Simulation summary

Within r2SCAN+rVV10, the reaction Hf(MeCp)2Me(OMe) → Hf(MeCp)2(OMe)* + Me* (Hf(MeCp)2Me(OMe) = methoxo(methyl)bis(methylcyclopentadienyl)hafnium) at a full inhibitor layer of trimethoxy(propyl)silane (bound by Si(nPr)(OMe)3 → SiC6H15O3* + ½ H2; 1.9 per nm²) on clean Ru(0001) (cell footprint 1.57 nm²) (remark: not checked against measurements; a product has no bond to the surface, and might desorb) is found to have a reaction energy from the separated reactants to the adsorbed products of 0.24 eV.
Within DFT-HSE06, interstitial H next to interstitial H in monoclinic ZrO2 [P21/c] (charge -1, spin 1/2, about C1 symmetry, nucleus: Zr with 7 O at 2.11 to 2.29 Å and 1 H at 2.40 Å, with the most spin) (remark: hardly checked against measurements for such a metal; this charge is never the stable one; much of the isotropic part may be the PAW potential's error; the isotropic part is numerically unsure by about 3 MHz; the orbital term is left out, and may be large; the isotropic part lacks core polarization) is found to have a ⁹¹Zr isotropic hyperfine coupling constant of 67.0 MHz.
Within ωB97M-V//ωB97X-D3(BJ), the gas-phase dissociation AlCl2(StBu)⁺ → AlCl(StBu)⁺ (rearranged) + Cl (remark: not checked against measurements) is found to have an E_diss at 0 K of 2.65 eV.
Within r2SCAN-D4//ωB97X-D3(BJ), the TiF2⁻ + NH3 channel of dissociative attachment to TiF2(NH3) in the gas phase (remark: not checked against measurements) is found to have a thermodynamic threshold energy at 0 K of 0.35 eV.
Within r2SCAN+rVV10//rev-vdW-DF2, the reaction Co(CH2CHCH)(CO)3* → Co(CO)3* + CH2CHCH* on Co/Si-terminated CoSi(100) (remark: this method puts whole depositions too far uphill; the slab's lower magnetic state isn't used) is found to have a reaction energy E_rxn, non-interacting separate adsorbates of -0.92 eV.
Within r2SCAN + Boltzmann transport with a constant mean free path, orthorhombic Re2LaSi2 [Imma] (relaxed using the r2SCAN functional, a the shortest axis and c the longest) (remark: this method missed its lab check; a component's sign depends on the scattering that is assumed; the bands' parts of the mean Hall coefficient nearly cancel, so unequal scattering could change even its sign; so anisotropic that a polycrystal's value can lie far from the mean) is found to have a low-field ordinary Hall constant at 295 K for a field applied along the a direction (positive if hole-like) of -1.60 ×10⁻¹⁰ m³/C, a weak-field ordinary Hall coefficient at 295 K with the magnetic field along the b axis of 1.18 ×10⁻¹⁰ m³/C, a 295 K low-field ordinary Hall coefficient (B along c, electrons negative, holes positive) of 0.233 ×10⁻¹⁰ m³/C and a direction-averaged initial slope dρ_H/dB of the ordinary Hall resistivity at 295 K (negative if electron-like) of -0.064 ×10⁻¹⁰ m³/C.
Within HISS, N_O in low-density a-InGaZnO4 (4.75 g/cm³) (n-type limit (E_F at the CBM), chemical potentials set by ½N2 and ½O2, original first shell of the O site: Ga at 1.86 Å, Zn at 1.96, 2.00 and 2.07 Å) (remark: a learned potential made the glass; not checked against measurements, and a related check on crystals missed; a single hole may be bound too weakly; one site in one model) is found to have a formation energy of the defect in the 0 charge state of 5.29 eV.
Within DFT-r2SCAN, an O atom (bonded to 2 In and 1 Zn; 2.82 Å from the defect) at interstitial H (charge -1; as H on metal; nearest metals In at 1.7 Å, Ga at 2.9 Å, In at 3.0 Å, In at 3.4 Å and In at 3.4 Å) in amorphous InGaZnO_x (In/Ga/Zn molar ratio 3/1/2) (remark: not checked against measurements; a learned potential made the glass; usually not the lowest form at this charge; without the cell's charged background, about 0.2 eV higher per unit of positive charge; with the core hole its sign may differ) is found to have an initial-state O 1s core-level binding energy shift relative to the O average in the defect-free film of -0.34 eV and an initial-state O 1s core-level binding energy shift relative to the same atom in the defect-free structure of -0.24 eV.
an isolated Br⁰–Ba⁰ atom pair (spin-polarized (unrestricted), lowest state found) was studied in scalar-relativistic r2SCAN, where its net unpaired electron count at an internuclear distance of 1.6 Å equals 1, its net unpaired electron count at an internuclear distance of 1.8 Å equals 1, its net unpaired electron count at an internuclear distance of 2 Å equals 1, its net unpaired electron count at an internuclear distance of 2.2 Å equals 1 and its net unpaired electron count at an internuclear distance of 2.4 Å equals 1.
As on N's site in β-Si3N4 [P63/m] (on the N site with 3 Si neighbours at a mean 1.74 Å, net spin 1 μB at charge -1 and 0 μB at charge -2, in a metastable form at charge -1) was studied in HISS (remark: one charge is never the lowest (negative U); such barriers missed their lab check, and real ones can be far lower), where its classical barrier for electron capture at charge state -1 (configuration-coordinate diagram) equals 0.36 eV and its Marcus electron-capture barrier, q = -1 equals 0.46 eV.
Within LAK on r2SCAN geometries, an In atom (bonded to 4 O and 1 H; to 4 O without the defect; 1.90 Å from the defect) at interstitial H (charge -1; as H on metal; nearest metals Zn at 1.7 Å, In at 1.9 Å, Ga at 2.9 Å, Zn at 3.4 Å and Zn at 3.5 Å) in amorphous In-Ga-Zn oxide (In:Ga:Zn = 1:1:2) (remark: such values missed their lab check, which had only other elements; a learned potential made the glass; usually not the lowest form at this charge) is found to have a ¹¹⁵In quadrupole coupling C_Q (eQV_zz/h) of 254 MHz.
The reaction Si-H* + Mo(NMe2)4 → Si-Mo(NMe2)3* + HNMe2 (Mo(NMe2)4 = tetrakis(dimethylamido)molybdenum) on Si(100)-(2×1), with one H on each dimer atom (1.18 nm² cell) was studied in rev-vdW-DF2//r2SCAN+rVV10 (remark: r2SCAN+rVV10 missed its lab check on barriers; a higher saddle may lie on the way; an electron probably moves on adsorption), where its activation barrier from the adsorbed state equals 0.71 eV.
Within DFT-HSE06, a nearest-neighbor Sn_{Hf}–Vac_{O} pair in m-hafnium oxide (O site, CN = 3 (Hf), d_avg = 2.08 Å, M = 0 μB (q = +2), 1 μB (q = +1), metastable at q = +2) (remark: one charge is never the lowest (negative U); such values missed their lab check) is found to have a photoluminescence linewidth at 0 K for recombination of a conduction-band electron with the defect in charge state +2 of 0.53 eV.
perovskite-type SrTiO3 with 2 Sc on the Ti sublattice and 1 vacancy on the O sublattice per 4 formula units (lowest-energy configuration found, relaxed at zero stress, space group Cm, pseudocubic axes a ≤ b ≤ c, single domain, clamped, 0 K) was studied in DFT-PBEsol (remark: the same calculation in r2SCAN+rVV10 missed its lab check; omits the quantum motion that keeps real SrTiO3 non-polar), where its orientationally averaged static dielectric constant equals 29.8, its a-axis static dielectric constant equals 31.9, its static ε_r along b equals 24.6 and its static permittivity parallel to the c axis equals 33.0.
Within r2SCAN+rVV10, (1,3-cyclohexadiene)(p-cymene)ruthenium adsorbed on model SiOCH: methylated a-SiO2, 2.8 Si-CH3 nm⁻², 1.4 OH nm⁻² (cell footprint 1.45 nm²) (remark: not checked against measurements; one patch of a glass that a learned potential made; the slab may have a lower form) is found to have a molecular ΔE_ads (negative for binding) of -0.93 eV.
A Bi substitutional on Al in 2H-AlN (neutral, 1e20 defects/cm³, averaged over directions) was studied in HSE06 (partly with r2SCAN force constants) + T-matrix and Boltzmann transport (remark: the same calculation in r2SCAN missed its lab check), where its κ_lat at 300 K with the defects modeled as pure mass disorder equals 118 W/m·K and its lattice thermal conductivity at 300 K with defect scattering from force-constant changes only equals 137 W/m·K.
the reaction Al(Me-amd)I* → AlI* + Me-amd* on θ-CuAl2(001) (Me-amd: N,N'-dimethylacetamidinate) was studied in non-spin-polarized r2SCAN+rVV10//rev-vdW-DF2 (remark: the same calculation in rev-vdW-DF2 missed its lab check; these minima needn't be the lowest), where its E_a (forward, from the last local minimum before the TS) equals 0.069 eV and its intrinsic reverse barrier from the local minimum adjoining the transition state on the product side equals 0.348 eV.
Within r2SCAN+rVV10, the C_{Bi} defect in rhombohedral bismuth telluride is found to have a net atomic charge of C from Bader analysis, defect charge state 0 of -0.97 e and a net atomic charge of C from Bader analysis, defect charge state -1 of -0.91 e.
Within a collision-limit estimate on CCSD(T)//PBE0-D3(BJ) with Lindemann falloff, the gas-phase reaction Pt(MeCp)(CH3)3 → Pt(CH3)3 + MeCp (remark: not checked against measurements) is found to have an upper bound on the rate constant as log10(k/s⁻¹), 300 °C, 100 Pa N2 of -7.9.
Cl bound to the Au vacancy in cubic AuAl2 (purple plague) [Fm-3m] (Cl coordination: 8 Al, incl. E_f(V_Au) vs. elemental Au, Cl source: HCl, H2 released) was studied in DFT-r2SCAN (remark: not checked against measurements; it has a very soft mode at the vacancy, so its vibrations are rough), where its dissolution energy including zero-point vibrational energy equals 3.37 eV.
AbA/CaC/AcA-stacked 3-layer MoS2 (stacking sequence read from the bottom up, capital letters denote anions) was studied in optB86b-vdW (remark: not checked against measurements), where its V_2 − V_1 (mean electrostatic potential at each layer's atoms, layers numbered from the bottom) equals 64.9 mV and its V_3 − V_2 (mean electrostatic potential at each layer's atoms, layers numbered from the bottom) equals -7.8 mV.
the gas-phase dissociation Mo(EtCp) → Mo + EtCp was studied in r2SCAN-D4//ωB97X-D3(BJ) (remark: not checked against measurements), where its bond cleavage energy at 0 K equals 1.99 eV.
A Si atom (bonded to 3 O at 1.60 to 1.66 Å and 1 N at 1.69 Å; 1.1 Å into the amorphous Si3N4 from the interface) in a stack of SiO2-covered Si3N4 was studied in PBEsol ΔSCF on HSE06 geometries (remark: atoms' shifts narrowly missed their lab check; one small model of the interface; the frozen core made Si's shifts 12% too large in test molecules), where its Si 2p core-level shift with respect to the mean binding energy in the a-Si3N4 interior equals 0.76 eV, its initial-state contribution to the Si 2p core-level shift relative to the mean line inside the amorphous Si3N4 equals 0.25 eV and its electronic relaxation contribution to the Si 2p BE shift from the average over interior silicon atoms of the amorphous Si3N4 equals 0.51 eV.
A Zn atom (bonded to 5 O and 1 H; to 6 O without the defect; 2.12 Å from the defect) at an O vacancy holding one H (charge +1; as H on metal; the missing O was bonded to 1 Ga and 3 Zn; nearest metals Ga at 1.7 Å, Zn at 2.1 Å, Zn at 2.1 Å, Zn at 2.3 Å and Ga at 3.0 Å) in amorphous InGaZnO_x (In/Ga/Zn molar ratio 1/3/2) was studied in DFT-r2SCAN (remark: not checked against measurements; a learned potential made the glass; without the cell's charged background, about 0.2 eV higher per unit of positive charge; with the core hole its sign may differ), where its initial-state Zn 1s core-level binding energy shift relative to the Zn average in the defect-free film equals 0.05 eV and its initial-state Zn 1s core-level binding energy shift relative to the same atom in the defect-free structure equals 0.52 eV.